Simulation summary

HSE06 ΔSCF gives an O atom (bonded to 2 Ga at 1.88 to 1.89 Å and 1 Zn at 1.94 Å; 3.2 Å from the defect's centre; 1.1 Å into the amorphous InGaZnO4 from the interface) at an O vacancy with added S (charge 0; 0.3 Å into the amorphous Al2O3 from the interface) in a stack of a-Al$_{2}$O$_{3}$ on a-InGaZnO$_{4}$ (remark: atoms' shifts narrowly missed their lab check; one small model of the interface; includes a wider rearrangement of the stack) an O 1s core-level shift with respect to the mean binding energy in the interior of a-InGaZnO$_{4}$ without the defect of -0.66 eV.
HSE06 ΔSCF on r²SCAN geometries gives an O atom (of a hydroxyl; neighbours In at 2.15 Å (which has 6 O), In at 2.20 Å (6 O), In at 2.29 Å (6 O); H at 0.978 Å; 0.98 Å from the defect) at interstitial H (charge -1; as a hydroxyl; nearest metals In at 2.6 Å, In at 2.7 Å, In at 2.7 Å, In at 2.7 Å and In at 2.9 Å) in In$_{2}$O$_{3}$ (amorphous) (remark: a learned potential made the glass; it may ionize in a larger cell; metals trap two of the electrons, and in HSE06 such forms are almost never as stable as charge +1; without the cell's charged background, about 0.2 eV higher per unit of positive charge) an O 1s core-level binding energy shift relative to the O average in the defect-free film of 1.86 eV.
r²SCAN ΔSCF on r²SCAN+rVV10 geometries predicts that an O atom (bonded to H and O) of intact adsorbed H2O2 on clean InP(110) surface (areal coverage of 0.68 per square nanometer) (remark: not checked against measurements; at best metastable, as a reacted form is lower; less sure, as electrons probably drifted into a level that the hole pulls down) has an O 1s core-electron binding energy shift (ΔCEBE) from the O with bonded neighbours H and O in H$_{2}$O$_{2}$ vapour of -3.05 eV and a final-state contribution to the O 1s core-level shift vs. gas-phase H$_{2}$O$_{2}$ O bonded to H and O of -3.52 eV.
HSE06 ΔSCF on r²SCAN+rVV10 geometries gives an O atom (bonded to C, and to Zr of the surface) of intact adsorbed RuCpEt(CO)2 on hydroxylated m-ZrO$_{2}$(-111) at a bridging OH coverage of 4.5 nm⁻² (areal coverage of 0.75 per square nanometer) (remark: not checked against measurements) a core-level O 1s binding-energy shift (relative to O bonded to C in gaseous RuCpEt(CO)2) of -0.29 eV.
LAK ΔSCF on r²SCAN geometries predicts that an O atom (bonded to 2 Hf at 2.05 to 2.14 Å and 1 Ti at 2.06 Å; 2.8 Å from the defect's centre; 2.1 Å into the amorphous HfO2 from the electrode's outer plane) at an N vacancy (in the electrode's outer plane against the amorphous HfO2) in a stack of amorphous HfO2 and amorphous SiO2 between TiN(001) electrodes with 1.7 more O per nm² (remark: atoms' shifts narrowly missed their lab check; one small model of the interface; the stack has a lower, rebuilt form) has an O 1s chemical shift relative to the same atom in the absence of the defect of 0.11 eV.
r²SCAN ΔSCF on HSE06 geometries predicts that an O atom (bonded to 1 Si at 1.63 Å and 1 Hf at 1.98 Å with an angle of 148°; 3.2 Å from the defect's centre; 0.9 Å into the amorphous HfO2 from the interface) at a Si dangling bond (backed by three Si) (charge -1; 0.3 Å into the Si from the interface) in a stack of (001)Si/HfO$_{2}$ structure (remark: atoms' shifts narrowly missed their lab check; one small model of the interface) has an O 1s chemical shift relative to the same atom in the absence of the defect of -0.34 eV.
LAK ΔSCF on r²SCAN geometries gives an O atom (neighbours Ga at 1.89 Å (which has 4 O), Zn at 1.91 Å (3 O), Ga at 2.03 Å (3 O); 2.69 Å from the defect) at an O vacancy (charge 0; the missing O was bonded to 2 Ga and 1 Zn; nearest metals Ga at 1.5 Å, Ga at 1.7 Å, Zn at 2.6 Å, Zn at 3.2 Å and Ga at 3.6 Å) in a-GaZnO (Ga:Zn = 2:1) (remark: not checked against measurements; a learned potential made the glass) an O 1s core-level binding energy shift relative to the O average in the defect-free film of 0.26 eV.
HSE06 ΔSCF gives an O atom (bonded to 3 Hf at 2.03 to 2.19 Å; 3.1 Å from the defect's centre; 3.4 Å into the amorphous HfO2 from the interface) at an O vacancy with added H (charge +3; 5.1 Å into the amorphous HfO2 from the interface) in a stack of a-HfO$_{2}$ on a-InGaZn$_{4}$O$_{7}$ (remark: atoms' shifts narrowly missed their lab check; one small model of the interface; includes a wider rearrangement of the stack; atoms move off their sites; the passivant doesn't stay bonded at the defect; the defect has rebonded away from its first site) an O 1s chemical shift relative to the same atom in the absence of the defect of 0.96 eV.
PBEsol ΔSCF on HSE06+D3(BJ) geometries gives an O atom (bonded to 3 Hf at 2.09 to 2.19 Å; 3.1 Å from the defect's centre; 4.6 Å into the amorphous HfO2 from the interface) at an O vacancy (charge +2; 6.4 Å into the amorphous HfO2 from the interface) in a stack of amorphous HfO$_{2}$/monolayer WSe$_{2}$ stack (remark: atoms' shifts narrowly missed their lab check; one small model of the interface; includes a wider rearrangement of the stack; an unsure alignment; atoms move off their sites; the defect has rebonded away from its first site) an O 1s chemical shift relative to the same atom in the absence of the defect of 0.66 eV, an O 1s core-level shift in the initial-state approximation, with respect to the same atom in the absence of the defect of 0.71 eV and a screening part of the defect-induced O 1s core-level shift (same atom, with vs. without the defect) of -0.05 eV.
HSE06 ΔSCF gives an O atom (bonded to 3 Al at 1.75 to 1.88 Å; 4.2 Å from the defect's centre; 5.3 Å into the amorphous Al2O3 from the other interface) at interstitial H (charge +1; 5.1 Å into the amorphous Al2O3 from the interface) in a stack of a-Al$_{2}$O$_{3}$ on a-SiO$_{2}$ (remark: atoms' shifts narrowly missed their lab check; one small model of the interface; includes a wider rearrangement of the stack) an O 1s core-level shift with respect to the mean binding energy in the interior of a-Al$_{2}$O$_{3}$ without the defect of 0.97 eV.
LAK ΔSCF on r²SCAN geometries gives an O atom (of a hydroxyl; neighbours Zn at 2.06 Å (which has 4 O), In at 2.19 Å (6 O); H at 0.995 Å; 1.0 Å from the defect) at interstitial H (charge -1; as a hydroxyl; nearest metals Zn at 2.4 Å, In at 2.8 Å, In at 2.9 Å, In at 3.0 Å and In at 3.1 Å) in a-InZnO (In:Zn = 2:1) (remark: a learned potential made the glass; metals trap two of the electrons, and in HSE06 such forms are almost never as stable as charge +1; without the cell's charged background, about 0.2 eV higher per unit of positive charge) an O 1s core-level binding energy shift relative to the O average in the defect-free film of 1.28 eV.
r²SCAN ΔSCF on HSE06 geometries predicts that an O atom (bonded to 3 Hf at 2.03 to 2.12 Å; 2.4 Å from the defect's centre; 3.2 Å into the amorphous HfO2 from the interface) at an O vacancy (charge 0; 5.5 Å into the amorphous HfO2 from the interface) in a stack of a-HfO$_{2}$ on a-In$_{3}$GaZn$_{2}$O$_{8}$ (remark: atoms' shifts narrowly missed their lab check; one small model of the interface) has an O 1s core-level shift with respect to the mean binding energy in the interior of a-HfO$_{2}$ without the defect of -0.07 eV.
PBEsol ΔSCF on HSE06 geometries predicts that an O atom (bonded to 3 Al at 1.75 to 1.85 Å; 3.1 Å from the defect's centre; 1.9 Å into the amorphous Al2O3 from the interface) at an As dangling bond (backed by two Ga and one As) (charge -1; 0.7 Å into the GaAs from the interface) in a stack of overlayer of Al$_{2}$O$_{3}$ on (001)-oriented GaAs terminated by arsenic atoms (remark: atoms' shifts narrowly missed their lab check; one small model of the interface) has an O 1s chemical shift relative to the same atom in the absence of the defect of -0.68 eV, an O 1s core-level shift in the initial-state approximation, with respect to the same atom in the absence of the defect of -0.63 eV and a screening part of the defect-induced O 1s core-level shift (same atom, with vs. without the defect) of -0.05 eV.
r²SCAN ΔSCF gives an O atom (neighbours Ga at 1.85 Å (which has 3 O), Zn at 1.93 Å (5 O), In at 2.07 Å (5 O); 2.33 Å from the defect) at an O vacancy (charge 0; the missing O was bonded to 1 In and 2 Ga; nearest metals Ga at 1.1 Å, Ga at 1.7 Å, In at 2.6 Å, In at 3.0 Å and Zn at 3.3 Å) in amorphous In-Ga-Zn-O (In:Ga:Zn = 2:1:1) (remark: not checked against measurements; a learned potential made the glass) an O 1s core-level binding energy shift relative to the O average in the defect-free film of -0.18 eV.
HSE06 ΔSCF gives an O atom (bonded to 1 Ga at 1.83 Å and 2 Zn at 1.91 to 1.97 Å; 4.8 Å from the defect's centre; 1.4 Å into the amorphous InGaZnO4 from the interface) at an O vacancy (charge 0; 2.4 Å into the amorphous InGaZnO4 from the interface) in a stack of a-HfO$_{2}$ on a-InGaZnO$_{4}$ (remark: atoms' shifts narrowly missed their lab check; one small model of the interface; includes a wider rearrangement of the stack; atoms move off their sites; not converged with the cell's size) an O 1s core-level shift with respect to the mean binding energy in the interior of a-InGaZnO$_{4}$ without the defect of -0.84 eV.
r²SCAN ΔSCF gives an O atom (neighbours Zn at 1.91 Å (which has 4 O), Zn at 1.96 Å (4 O), Zn at 2.02 Å (4 O), Zn at 2.02 Å (3 O); 2.6 Å from the defect) at an O vacancy holding one H (charge -1; as H on metal; the missing O was bonded to 4 Zn; nearest metals Zn at 1.7 Å, Zn at 1.8 Å, Zn at 1.9 Å, Zn at 2.1 Å and Zn at 3.2 Å) in amorphous In-Zn oxide (In:Zn = 1:5) (remark: not checked against measurements; a learned potential made the glass; it may ionize in a larger cell; metals trap two of the electrons, and in HSE06 such forms are almost never as stable as charge +1; without the cell's charged background, about 0.2 eV higher per unit of positive charge) an O 1s core-level binding energy shift relative to the O average in the defect-free film of -0.12 eV.
PBEsol ΔSCF on r²SCAN+rVV10 geometries gives an O atom (bonded to Ru; one of 2 alike) of intact adsorbed RuO4 on chlorinated rutile TiO2(110), with 2.6 terminal Cl and 2.6 bridging Cl per nm² (areal coverage of 0.87 per square nanometer) (remark: not checked against measurements; less sure, as electrons probably drifted into a level that the hole pulls down) a chemical shift ΔE$_{b}$ of the oxygen 1s binding energy relative to oxygen bonded to ruthenium in RuO$_{4}$ vapour of -1.46 eV.
LAK ΔSCF on r²SCAN geometries gives an O atom (bonded to 2 Al at 1.70 to 1.72 Å with an angle of 142°; 3.1 Å from the defect's centre; 2.7 Å into the amorphous Al2O3 from the electrode's outer plane) at Si on Mo's site (0.3 Å into the electrode from the electrode's outer plane) in a stack of Mo(110)/a-Al$_{2}$O$_{3}$/Mo(110) (+6.2 O/nm²) (remark: atoms' shifts narrowly missed their lab check; one small model of the interface; the stack has a lower, rebuilt form; the shift's zero is unsure by a few tenths of an eV) an O 1s core-level shift relative to the mean binding energy 3 to 5.5 Å from the metal in defect-free amorphous Al$_{2}$O$_{3}$ of -1.68 eV.
HSE06 ΔSCF on r²SCAN+rVV10 geometries gives an O atom (in Cl3HMoO; bonded to H and Mo, and to Hf of the surface) of the adsorbed product of the step O-MoCl4* + H2O → O-MoCl3(OH)* + HCl (earlier: MoCl5 binds at O-H and loses Cl as HCl) on hydroxylated (-111) surface of monoclinic HfO$_{2}$ with 2.3 terminal and 2.3 bridging OH groups per nm² (areal coverage of 0.76 per square nanometer) (remark: not checked against measurements; the product may have lower forms) a ΔE$_{B}$(O 1s) relative to O bound to 2 H in H$_{2}$O(g) of -3.02 eV.
LAK ΔSCF on r²SCAN geometries predicts that an O atom (neighbours Ga at 1.88 Å (which has 4 O), Zn at 1.94 Å (4 O), Zn at 2.05 Å (4 O), Zn at 2.27 Å (4 O); 2.79 Å from the defect) at an O vacancy (charge +2; the missing O was bonded to 4 Zn; nearest metals Zn at 2.1 Å, Zn at 2.6 Å, Zn at 2.7 Å, Zn at 2.8 Å and Zn at 3.4 Å) in a-GaZnO (Ga:Zn = 1:5) (remark: not checked against measurements; a learned potential made the glass; without the cell's charged background, about 0.2 eV higher per unit of positive charge) has an O 1s core-level binding energy shift relative to the O average in the defect-free film of 0.22 eV.
PBEsol ΔSCF on r²SCAN+rVV10 geometries gives an O atom (bonded to C and Hf, and to Mo of the surface) of intact adsorbed Hf(MeCp)2Me(OMe) on bare (110)-oriented molybdenum surface (areal coverage of 0.65 per square nanometer) (remark: not checked against measurements; partly dissociated, with a bond stretched by over 18%; at best metastable, as a reacted form is lower) a core-level O 1s binding-energy shift (relative to O bonded to C and Hf in gaseous Hf(MeCp)2Me(OMe), after adding the adsorbate-free surface's work function) of 0.38 eV.
r²SCAN ΔSCF predicts that a La monovacancy adjacent to Zr on the La site in A-type lanthanum sesquioxide (charge -2, atom: O with 1 Zr at 2.08 Å and 3 La at 2.48 to 2.92 Å, 2.1 Å from the defect) (remark: such values missed their lab check) has an O 1s binding energy shift with respect to the corresponding site in the pristine bulk of -0.04 eV, a ΔE$_{B}$(O 1s) relative to the perfect-crystal O site average of -0.31 eV, an initial-state contribution to the O 1s core-level shift relative to the same site in the perfect crystal of -0.23 eV and a core-hole screening component of the oxygen 1s XPS chemical shift vs. the same crystallographic site in the defect-free crystal of 0.19 eV.
r²SCAN ΔSCF on HSE06 geometries predicts that an O atom (bonded to 3 Al at 1.87 to 1.90 Å; 5.0 Å from the defect's centre; 4.5 Å into the amorphous Al2O3 from the other interface) at an O vacancy (charge +2; 6.7 Å into the amorphous Al2O3 from the interface) in a stack of Al2O3 on Si(001) (remark: atoms' shifts narrowly missed their lab check; one small model of the interface; includes a wider rearrangement of the stack; atoms move off their sites) has an O 1s chemical shift relative to the same atom in the absence of the defect of 2.38 eV.
r²SCAN ΔSCF predicts that the O atom (of those within 4 Å) whose 1s level changes most at interstitial H (charge -1) in Ga$_{2}$O$_{3}$ (amorphous) (remark: not checked against measurements; a learned potential made the glass; without the cell's charged background, about 0.2 eV higher per unit of positive charge; some sites aren't minima in HSE06; some sites include a lasting rearrangement of the glass; most sites probably have a lower form) has an average O 1s chemical shift from the mean oxygen binding energy in the defect-free film (33 sites) of -0.42 eV, an O 1s core-level binding energy shift relative to the O average in the defect-free film (minimum over 33 sites) of -1.41 eV and a shift in O 1s core-electron binding energy (ΔCEBE) from the O average of the film without defects, maximum of 33 sites of 0.58 eV.
HSE06 ΔSCF on r²SCAN geometries predicts that an O atom (neighbours Ga at 1.83 Å (which has 4 O), Zn at 2.02 Å (4 O), In at 2.09 Å (5 O); 2.58 Å from the defect) at an O vacancy (charge +2; the missing O was bonded to 2 In, 1 Ga and 1 Zn; nearest metals Zn at 2.2 Å, Ga at 2.3 Å, In at 2.5 Å, In at 2.5 Å and Ga at 3.2 Å) in amorphous In-Ga-Zn-O (In:Ga:Zn = 4:1:1) (remark: not checked against measurements; a learned potential made the glass; includes a lasting rearrangement of the glass; without the cell's charged background, about 0.2 eV higher per unit of positive charge) has an O 1s core-level binding energy shift relative to the O average in the defect-free film of 0.41 eV.
r²SCAN ΔSCF on HSE06 geometries predicts that an added O atom (bonded to 2 Si at 1.62 to 1.64 Å with an angle of 155°; 0.9 Å into the Si from the interface) at a regular Si-Si bond with added O (charge 0; 1.1 Å into the Si from the interface) in a stack of SiO$_{2}$/Si(001) structure after nitridation (remark: atoms' shifts narrowly missed their lab check; one small model of the interface; includes this model's interface dipole) has an O 1s core-level shift with respect to the mean binding energy in the interior of a-SiO$_{2}$ without the defect of -1.41 eV.
HSE06 ΔSCF on r²SCAN geometries predicts that the O atom (of those within 4 Å) whose 1s level changes most at an O vacancy holding two H (charge 0) in amorphous In-Ga-Zn-O (In:Ga:Zn = 3:1:2) (remark: not checked against measurements; a learned potential made the glass; some sites include a lasting rearrangement of the glass) has an average O 1s chemical shift from the mean oxygen binding energy in the defect-free film (8 sites) of -0.11 eV, an O 1s core-level binding energy shift relative to the O average in the defect-free film (minimum over 8 sites) of -0.66 eV, a shift in O 1s core-electron binding energy (ΔCEBE) from the O average of the film without defects, maximum of 8 sites of 0.48 eV and a 1σ of the O 1s CLS (N = 8 sites) of 0.41 eV.
r²SCAN ΔSCF on HSE06 geometries gives an O atom (bonded to 1 H at 0.96 Å, 1 Al at 1.90 Å and 1 In at 2.26 Å; bonded to the added H; 1.2 Å into the amorphous Al2O3 from the interface) at an O vacancy with added 2 H (charge +2; 0.1 Å into the amorphous Al2O3 from the interface) in a stack of a-Al$_{2}$O$_{3}$ on a-InGaZn$_{4}$O$_{7}$ (remark: atoms' shifts narrowly missed their lab check; one small model of the interface; includes a wider rearrangement of the stack; atoms move off their sites) an O 1s core-level shift with respect to the mean binding energy in the interior of a-Al$_{2}$O$_{3}$ without the defect of 1.49 eV.
HSE06 ΔSCF gives an O atom (bonded to 2 Si at 1.61 to 1.65 Å with an angle of 135°; 2.6 Å from the defect's centre; 0.6 Å into the Si from the Si/SiO2 interface at the channel's upper face) at interstitial O (charge 0; 1.4 Å into the amorphous SiO2 from the Si/SiO2 interface at the channel's upper face) in a stack of HfO$_{2}$/SiO$_{2}$ bilayer on (001) silicon (remark: atoms' shifts narrowly missed their lab check; one small model of the interface; atoms move off their sites) an O 1s chemical shift relative to the same atom in the absence of the defect of -0.69 eV.
r²SCAN ΔSCF predicts that an added O atom (bonded to 6 Ti at 2.22 to 2.25 Å; 3.5 Å into the electrode from the electrode's outer plane that the polarization points towards) at O on N's site (3.5 Å into the electrode from the electrode's outer plane that the polarization points towards) in a stack of TiN(111)/orthorhombic Hf$_{0.5}$Zr$_{0.5}$O$_{2}$/TiN(111) stack with 5.6 additional O atoms per nm² (remark: atoms' shifts narrowly missed their lab check; one small model of the interface; the oxide has a head-to-head domain wall; the shift's zero is unsure by a few tenths of an eV; includes this model's interface dipole) has an oxygen 1s binding-energy shift relative to the mean line of defect-free orthorhombic Hf$_{0.5}$Zr$_{0.5}$O$_{2}$ atoms 3 to 5.5 Å from the metal of -0.52 eV.
r²SCAN ΔSCF on HSE06 geometries predicts that an O atom (bonded to 1 Si at 1.63 Å, 1 Hf at 2.09 Å and 1 Zr at 2.33 Å; 3.2 Å from the defect's centre; at the interface) at an O vacancy with added H (charge 0; spin moment 1 μB; 0.7 Å into the orthorhombic Hf0.5Zr0.5O2 from the interface) in a stack of o-Hf$_{0.5}$Zr$_{0.5}$O$_{2}$(100) on a-SiO$_{2}$ (remark: atoms' shifts narrowly missed their lab check; one small model of the interface; the alloy is an ordered stand-in; the mean of any spin-split line) has an O 1s chemical shift relative to the same atom in the absence of the defect of -0.08 eV.
HSE06 ΔSCF predicts that an O atom (bonded to 3 Al at 1.77 to 1.86 Å; 3.1 Å from the defect's centre; 3.0 Å into the amorphous Al2O3 from the interface at the Si face (0001) of 4H-SiC) at an O vacancy (charge +2; 2.9 Å into the amorphous Al2O3 from the interface at the Si face (0001) of 4H-SiC) in a stack of Al2O3 on 4H-SiC(0001) (remark: atoms' shifts narrowly missed their lab check; one small model of the interface; includes a wider rearrangement of the stack; atoms move off their sites) has an O 1s core-level shift with respect to the mean binding energy in the interior of a-Al$_{2}$O$_{3}$ without the defect of 0.65 eV.